Compound	Space group	Case	Method	Calculated band gap [eV]
rhombohedral ordered NiGe0.25Si0.75	R3, rhombohedral	+3% biaxial strain in the (10-10) plane	LDA (VWN)	0.00